Computed values

formula, system, theory, remark, shortest bond length O-In [Å], longest bond length O-In [Å], bond length O-In (to the adsorbate) [Å]
hydroxyl-terminated bixbyite In₂O₃(111) with 3.4 bridging OH groups per square nanometer, "surface O atom (bonded to 3 In, and to In of the adsorbate; 0.4 Å below the adsorbate-free surface's top heavy atom) beside the adsorbed product of the step O-InMe2* + H2O → O-InMe(OH)* + CH4 (earlier: InMe3 binds at O-H and loses Me as CH4), surface concentration Γ = 0.56 nm⁻²", r2SCAN+rVV10, the product may have lower forms, 2.17, 2.33, 2.07